## niobium disulphide in R-3m, No. 166
r2SCAN+rVV10 results
dω/dP of the highest-frequency phonon: 3.3 cm-1/GPa
Gruneisen parameter of the highest phonon mode: 0.31
minimum of −∂ln ωi/∂ln V over modes with ωi ≥ 50 cm-1: 0.31
K0: 38 GPa
experiment: NbS2 (phase not stated): bulk modulus 57 GPa

## langasite-type strontium tantalum gallium silicate
DFT-r2SCAN results
dω/dP of the highest-frequency phonon: 4.0 cm-1/GPa
Gruneisen parameter of the highest phonon mode: 0.42
minimum of −∂ln ωi/∂ln V over modes with ωi ≥ 50 cm-1: -1.0
K0: 105 GPa